cubic PtSnGe (F-43m), neutral point defect V(Ge), periodic cell with 24 atoms | r2SCAN | mean radial displacement of the defect's first coordination shell (positive outward) 0.094 Å | maximum host-atom displacement Δr_max 0.117 Å
orthorhombic InScCaO4 (Cmc21) | HSE06 | calculated density 5.120 g/cm3 | average nearest-neighbor distance ⟨dNN⟩ 2.129 Å | cell length a 3.151 Å | length of lattice vector b 10.39 Å | unit-cell parameter c 10.46 Å | mean interatomic distance between scandium and its 6 nearest neighbouring atoms 2.136 Å